DFT results

Ru monomer at a triangular-microfacet B step of Ru(0001) with every third edge atom replaced by Sb by PBEsol (remark: the adatom is metastable, as it's lower once it enters or rearranges the surface; functionals disagree on its spin; the added element's arrangement is assumed) → distance to the nearest Ru atom at the step's foot 2.45 angstrom, Bader charge at the foot of the step -0.06 e, magnitude of the Hirshfeld spin moment at the step's foot 0.00 μ_B